rhombohedral SrHfO<sub>3</sub> (strontium hafnium oxide) in R-3
functional: r2SCAN+SOC
r2SCAN-calculated gap including spin-orbit effects: 5.21 eV
observed: SrHfO3 (cubic perovskite, Pm-3m): band gap 6.1 eV

RbNp(SO4)2 in P21/c
functional: r2SCAN+U
nearest-neighbour bond length d(S–O): 1.47 angstrom
nearest-neighbour bond length d(Np–O): 2.45 angstrom
nearest-neighbour bond length d(Rb–O): 3.03 angstrom

Mg3Ag4Al2 in C2/m
functional: DFT (r2SCAN)
Drude plasma frequency: 6.29 eV
rms Fermi velocity ⟨v_F²⟩^(1/2): 10.2 ×10⁵ m/s
ρ·λ: 13.4 ×10⁻¹⁶ Ω m²
lowest plasma frequency ω<sub>p</sub>: 5.84 eV
highest plasma frequency ω<sub>p</sub> in any direction: 6.54 eV
ρ × λ (best axis): 12.0 ×10⁻¹⁶ Ω m²

cubic Hf<sub>6</sub>Fe<sub>16</sub>Si<sub>7</sub> in Fm-3m
functional: DFT (r2SCAN)
bulk modulus: 160 GPa

vacancy-ordered double perovskite cesium hexabromostannate(IV) in Fm-3m
functional: r2SCAN+rVV10
B/G ratio: 1.78
speed of longitudinal sound waves: 2.41 km/s
v<sub>t</sub>: 1.36 km/s
average speed of sound: 1.52 km/s
Debye temperature (Θ<sub>D</sub>): 138 K
κ<sub>min</sub>: 0.27 W/m·K

monoclinic Ca<sub>8</sub>AgIn<sub>2</sub> in C2/m
functional: DFT (r2SCAN)
electron occupation of the 4d subshell per silver atom: 9.9
occupied Ag 4d band center relative to the Fermi level: -4.78 eV
electron occupation of the 5s subshell per indium atom: 1.7
occupied In 5s band center relative to the Fermi level: -5.19 eV
electron occupation of the 5p subshell per indium atom: 3.9
occupied In 5p band center relative to the Fermi level: -1.11 eV

trigonal BaTi(PO<sub>4</sub>)<sub>2</sub> in P-3m1
functional: DFT (r2SCAN)
principal component of the electric field gradient at the barium site: -0.81 ×10²¹ V/m²
EFG asymmetry parameter η at the Ba site: 0.00
unsigned quadrupole coupling constant (QCC) of Ba: 4.61 MHz
highest ν<sub>NQR</sub>(Ba): 2.30 MHz
principal component of the electric field gradient at the titanium site: -0.21 ×10²¹ V/m²
EFG asymmetry parameter η at the Ti site: 0.00

FePd2Pt in P21/m
functional: DFT (r2SCAN)
total DOS at the Fermi energy calculated with SOC: 0.56 per eV per atom

monoclinic Ca<sub>5</sub>Mg<sub>4</sub> in C2/m
functional: DFT (r2SCAN)
(ρλ)_max (worst transport axis): 19.4 ×10⁻¹⁶ Ω m²

Cs2PdI2Br4 in I4/mmm
functional: r2SCAN+rVV10 shifted to the HSE06 gap
n<sub>⊥c</sub> (λ = 589 nm): 2.51
refractive index along the c axis at 589 nm: 1.89

Sc2Hf2Sn2N in I4/mmm
functional: DFT (r2SCAN)
elastic modulus c<sub>11</sub>: 200 GPa
elastic modulus c<sub>12</sub>: 75.8 GPa
elastic modulus c<sub>13</sub>: 53.6 GPa
elastic modulus c<sub>33</sub>: 196 GPa
elastic modulus c<sub>44</sub>: 28.1 GPa
elastic modulus c<sub>66</sub>: 54.9 GPa

Cs2Mg2BiSb in P4mm
functional: r2SCAN shifted to the HSE06 gap+SOC
n<sub>⊥c</sub> (λ = 589 nm): 3.58
refractive index along the c axis at 589 nm: 3.33

rhombohedral CaTi(BO<sub>3</sub>)<sub>2</sub> in R-3
functional: DFT (r2SCAN)
elastic modulus c<sub>11</sub>: 306 GPa
elastic modulus c<sub>12</sub>: 90.0 GPa
elastic modulus c<sub>13</sub>: 81.1 GPa
elastic modulus c<sub>33</sub>: 147 GPa
elastic modulus c<sub>44</sub>: 48.3 GPa
elastic modulus c<sub>14</sub>: 20.6 GPa

orthorhombic SrCaPdSi<sub>3</sub> in Fmmm
functional: DFT (r2SCAN)
mean Bader atomic volume of strontium: 18.5 Å^3
mean Bader atomic volume of calcium: 14.5 Å^3
mean Bader atomic volume of palladium: 26.3 Å^3
mean Bader atomic volume of silicon: 24.2 Å^3

monoclinic InTeI in P2<sub>1</sub>/c
functional: r2SCAN+rVV10
occupied Te 5p band centre relative to the VBM: -1.93 eV
electron occupation of the 5p subshell per iodine atom: 5.3
occupied I 5p band centre relative to the VBM: -1.41 eV

Y5ScAg6 in Cmmm
functional: DFT (r2SCAN)
density of states at the Fermi energy: 0.63 per eV per atom

chopinite Mg3(PO4)2 in P21/c
functional: DFT (r2SCAN)
mean Bader atomic volume of magnesium: 4.8 Å^3
mean Bader atomic volume of phosphorus: 2.7 Å^3
mean Bader atomic volume of oxygen: 15.3 Å^3

cubic Tm-Ni-In compound TmNi₄In in F-43m, cubic
functional: DFT (r2SCAN)
electron occupation of the 5d subshell per thulium atom: 2.5
occupied Tm 5d band center relative to the Fermi level: -2.98 eV
electron occupation of the 3d subshell per nickel atom: 8.9
occupied Ni 3d band center relative to the Fermi level: -1.87 eV
electron occupation of the 5s subshell per indium atom: 1.2
occupied In 5s band center relative to the Fermi level: -6.69 eV

CsCdNpI6 in C2
functional: r2SCAN+U
nearest-neighbour bond length d(Cd–I): 3.02 angstrom
nearest-neighbour bond length d(Np–I): 3.14 angstrom
nearest-neighbour bond length d(Cs–I): 3.87 angstrom

orthorhombic KAgPb<sub>2</sub> in Cmcm
functional: DFT (r2SCAN)
volume-normalized absorption cross section of a small nanosphere in water (400–700 nm): 14 μm²/μm³
volume-normalized absorption cross section of a small nanosphere in water (700–1350 nm): 5.1 μm²/μm³

BaTi2O5 in Pnma
functional: r2SCAN shifted to the HSE06 gap
direct absorption onset at α = 1 μm⁻¹: 4.85 eV
calculated absorption onset relative to the band gap: 0.31 eV
direct absorption onset at α = 10 μm⁻¹: 5.24 eV
direct absorption coefficient at 589 nm: 0.00 per μm
maximum theoretical PV efficiency for a 0.5-micrometer-thick absorber (direct absorption only): 0.0 %

cubic Y<sub>4</sub>SiS<sub>3</sub> in Pm-3m
functional: DFT (r2SCAN)
L* value: 60
a*: 3
CIELAB b* (+ yellow, − blue): 2
chroma C*: 4

Ta2Si in Pnma
functional: DFT (r2SCAN)
unscreened free-electron (Drude) plasma energy: 3.52 eV
unscreened plasma energy (minimum over polarisation directions): 2.98 eV
position of the lowest plasmon resonance: 21.34 eV
solar absorptivity of the opaque material: 43 %
daylight transmission at 10 nm thickness: 20 %
width of the hyperbolic frequency range: 0.00 eV

cubic Sr<sub>2</sub>Ca<sub>6</sub>IrPt in Fm-3m
functional: DFT (r2SCAN)
shear modulus G: 16.6 GPa
elastic modulus: 42.0 GPa
Poisson's ratio σ: 0.27
crystal density: 3.63 g/cm^3
K: 29.9 GPa
universal anisotropy index (5G_V/G<sub>R</sub> + K<sub>V</sub>/K<sub>R</sub> − 6): 0.47

rhombohedral Mg<sub>2</sub>CrV<sub>3</sub>O<sub>8</sub> in R-3
functional: r2SCAN+U
elastic modulus c<sub>11</sub>: 289 GPa
elastic modulus c<sub>12</sub>: 134 GPa
elastic modulus c<sub>13</sub>: 119 GPa
elastic modulus c<sub>33</sub>: 294 GPa
elastic modulus c<sub>44</sub>: 61.3 GPa
elastic modulus c<sub>14</sub>: 17.8 GPa

Cu2AlGeS4 in I-42m
functional: DFT (r2SCAN)
real part of the dielectric constant at a wavelength of 633 nm: 5.7
absorptive part ε<sub>2</sub> of the complex permittivity for 633 nm light: 3.5

BaLa3Mg4 in Pmmm
functional: DFT (r2SCAN)
mean Bader charge on barium atoms: 0.78 e
mean Bader charge on lanthanum atoms: 0.68 e
mean Bader charge on magnesium atoms: -0.71 e

trigonal Ti<sub>6</sub>Nb<sub>2</sub>Mo in P-3m1
functional: DFT (r2SCAN)
volume-normalized absorption cross section of a small nanosphere in water (400–700 nm): 14 μm²/μm³
volume-normalized absorption cross section of a small nanosphere in water (700–1350 nm): 5.2 μm²/μm³

La4Ru3C5 in C2/m
functional: DFT (r2SCAN)
mean Bader atomic volume of lanthanum: 21.9 Å^3
mean Bader atomic volume of ruthenium: 21.6 Å^3
mean Bader atomic volume of carbon: 13.1 Å^3

cubic MnRuIrGa in F-43m
functional: DFT (r2SCAN)
heat of formation: -0.45 eV per atom

tetragonal Ti<sub>4</sub>CrBi<sub>2</sub> in I4/mcm
functional: DFT (r2SCAN)
heat of formation: -0.23 eV per atom

trigonal BaAg<sub>2</sub>SnSb<sub>2</sub> in P-3m1
functional: r2SCAN+rVV10
ε″ (interband, 0.5 eV): 16
ε″ (interband, 0.75 eV): 20
ε″ (interband, 1 eV): 21
ε″ (interband, 1.25 eV): 30
ε″ (interband, 1.5 eV): 43
ε″ (interband, 2 eV): 30